Nb5WCN5 (No. 8), neutral vacant N site (site 5 of 5), calculated in a cell of 36 atoms by HSE06 -> electronic DOS in a window of about ±0.4 eV centered on the Fermi energy 0.165 states/eV per atom